Calculated properties

AlRhRu (No. 63) | HSE (remark: without LO-TO splitting) | highest zone-center phonon: 358 cm-1
ordered Sc1.5Ga0.5YN3 (No. 156) | GGA-PBEsol (remark: without LO-TO splitting) | highest zone-center phonon: 757 cm-1